First-principles data

Formula; Symmetry; System; Theory; Directionally averaged tensile surface stress [N/m]
hexagonal NdAuSb(0001); P63/mmc; top layer a half layer of Nd, then Sb; r2SCAN; 0.0